DFT results

SevenNet-0 (machine-learned potential) run on cubic perovskite calcium ruthenium trioxide finished: formation energy = -1.7 eV per atom